Computed values

r2SCAN with HSE06 band edges gives orthorhombic Si2ON2 (space group Cmc21) a p-type limit of EF − EV of 1.36 eV and an n-type doping limit below the CBM of 1.34 eV. r2SCAN+rVV10 with HSE06 band edges gives cubic In4As3P (space group P-43m) a p-type limit of EF − EV of -0.54 eV and an n-type doping limit below the CBM of -1.12 eV. r2SCAN+rVV10 with HSE06 band edges gives CsTbZnSe3 (space group Cmcm) a p-type limit of EF − EV of -0.31 eV and an n-type doping limit below the CBM of 0.58 eV. r2SCAN with HSE06 band edges predicts that perovskite InLaO3 has a p-type limit of EF − EV of 0.78 eV and an n-type doping limit below the CBM of 0.36 eV.